{"compound": "Cu3BiS4", "space_group": "#215", "method": "rev-vdW-DF2", "mean density of states in a window of roughly ±0.2 eV centred on EF [states/eV per atom]": 0.617}
{"compound": "TiRh2Al5", "space_group": "Cm", "system": "+1.6% uniaxial strain along [001]", "method": "DFT-PBEsol", "mean density of states in a window of roughly ±0.2 eV centred on EF [states/eV per atom]": 0.532, "strain energy Es [meV/atom]": 1.875, "stress along the uniaxial loading direction (positive for tension) [GPa]": 2.477}
{"compound": "WIrO4", "space_group": "#65", "system": "-0.5% biaxial strain in the (100) plane", "method": "DFT (LDA)", "mean density of states in a window of roughly ±0.2 eV centred on EF [states/eV per atom]": 0.262, "strain energy Es [meV/atom]": 1.119, "average in-plane stress (tensile positive) [GPa]": -3.567}
{"compound": "Zr2Rh4NiIr", "space_group": "#65", "method": "DFT-PBEsol", "mean density of states in a window of roughly ±0.2 eV centred on EF [states/eV per atom]": 0.845}
{"compound": "Co3BSn", "space_group": "Pm-3m", "system": "+2.25% shear strain between [001] and [110]", "method": "v2-sregTM", "mean density of states in a window of roughly ±0.2 eV centred on EF [states/eV per atom]": 0.703}
{"compound": "WMo2Pt2", "space_group": "#107", "method": "v2-sregTM", "mean density of states in a window of roughly ±0.2 eV centred on EF [states/eV per atom]": 0.559}
{"compound": "Ba2Au2HfS5", "space_group": "#12", "method": "DFT-PBEsol", "mean density of states in a window of roughly ±0.2 eV centred on EF [states/eV per atom]": 0.075}
{"compound": "TaMoIr2Co4", "space_group": "#65", "method": "BEEF-vdW", "mean density of states in a window of roughly ±0.2 eV centred on EF [states/eV per atom]": 0.726, "spin polarization near the Fermi level [%]": 13.75, "maximum atom-resolved spin moment [μB]": 0.337}